compound & system & method & remark & transition level above valence band of In0.5Ga0.5As (0/-1) [eV] \\
\hline
O vacancy close to the In0.5Ga0.5As(110)/Al2O3 interface & 0.8 Å into the amorphous Al2O3 from interface 2, the lower (110) face of In0.5Ga0.5As against Al2O3, at a site bonded to 2 Al + 1 Ga & r2SCAN meta-GGA & one site in one model; one charge is only metastable; includes a wider rearrangement of the stack; the same calculation in HSE06 missed its lab check & 0.44 \\